First-principles data

| Formula | System | Method | Remark | Result |
|---|---|---|---|---|
| octafluorocyclobutane adsorbed on amorphous Al2O3 with 7.2 OH per nm² | coverage 0.90 per nm², intact | ωB97M-V//r2SCAN+rVV10 | not checked against measurements; one small patch, and a learned potential made the glass; the surface is metastable, as it has a lower form; a bond of the surface opens | adsorbate binding energy Eb (more negative = stronger binding) -0.76 eV |
| an isolated pair of neutral Co and Rh atoms | lowest electronic state found, spin-unrestricted | scalar-relativistic r2SCAN | - | expectation value of the total spin-squared operator S² at r = 0.7 Å 2.07; expectation value of the total spin-squared operator S² at r = 0.8 Å 2.13; expectation value of the total spin-squared operator S² at r = 0.9 Å 2.20; expectation value of the total spin-squared operator S² at r = 1 Å 2.25; expectation value of the total spin-squared operator S² at r = 1.1 Å 2.27; expectation value of the total spin-squared operator S² at r = 1.2 Å 2.24 |
| amorphous In-Ga-Zn oxide (In:Ga:Zn = 4:2:3) | O atom (bonded to 2 In and 1 Ga; to 1 In, 1 Ga and 1 Zn without the defect; 1.60 Å from the defect) at interstitial H (charge -1; as a hydroxyl; nearest metals In at 2.3 Å, In at 2.5 Å, Zn at 2.5 Å, In at 2.6 Å and In at 2.8 Å) | LAK on r2SCAN geometries | such values missed their lab check; a learned potential made the glass; metals trap two of the electrons, and in HSE06 such forms are almost never as stable as charge +1; the sign means little, as η is near 1 | ¹⁷O quadrupolar coupling constant C_Q -3.25 MHz |
| substrate-free HfO2 film with a thickness of 6 cation layers, cut parallel to the (010) plane of the polar Pca21 crystal | unpassivated surfaces, 2×1 lateral cell, c as the polar axis | HSE06 on r2SCAN+rVV10 geometries | not checked against measurements; the k-mesh can miss a band edge | E_vac − E_CBM(bulk) at the surface with the higher vacuum level 3.20 eV; EA (bulk band edge, lower-vacuum-level surface) 3.17 eV |